Computed values

* SrCrO4 (space group I41/a, No. 88), (001) facet, 12.3 Å film: HSE06 hybrid DFT average nearest-neighbour interatomic distance 1.783 Å, film thickness (nucleus to nucleus) 11.12 Å, shortest nearest-neighbor distance 1.613 Å
* W2RuNi, (100) thin film, about 8 Å thick ({110} on the underlying tetragonal axes), with Ir for the outermost Ni: DFT (PBEsol) average nearest-neighbour interatomic distance 2.632 Å, distance between the outermost atomic planes 5.687 Å, distance from a substituent to the closest unsubstituted atom of the slab 2.679 Å
* CsInBr2 (space group C2/c), (001) surface, 16.7 Å film: DFT (PBEsol) average nearest-neighbour interatomic distance 3.092 Å, film thickness (nucleus to nucleus) 13.63 Å, shortest nearest-neighbor distance 2.879 Å
* LaCoPdP2, (110) thin film, about 8 Å thick ({100} on the underlying tetragonal axes), with Ni for the outermost Co: DFT (PBEsol) average nearest-neighbour interatomic distance 2.434 Å, distance between the outermost atomic planes 6.362 Å, distance from a substituent to the closest unsubstituted atom of the slab 2.244 Å
* L12 AgCu3 (space group Pm-3m), (111) surface, 8.6 Å film: r2SCAN meta-GGA average nearest-neighbour interatomic distance 2.569 Å, film thickness (nucleus to nucleus) 6.673 Å, shortest nearest-neighbor distance 2.548 Å
* SrLa4 (space group I4/mmm, No. 139), (101) facet, 11.0 Å film: r2SCAN meta-GGA average nearest-neighbour interatomic distance 3.593 Å, film thickness (nucleus to nucleus) 9.984 Å, shortest nearest-neighbor distance 3.491 Å
* HgP2 (space group P63/mmc, No. 194), (11-20) facet, 9.9 Å film: DFT (PBEsol) average nearest-neighbour interatomic distance 2.401 Å, film thickness (nucleus to nucleus) 8.674 Å, shortest nearest-neighbor distance 2.147 Å
* SrCu2In5 (space group C2/m, No. 12), (001) facet, 8.1 Å film: r2SCAN meta-GGA average nearest-neighbour interatomic distance 2.703 Å, film thickness (nucleus to nucleus) 6.734 Å, shortest nearest-neighbor distance 2.600 Å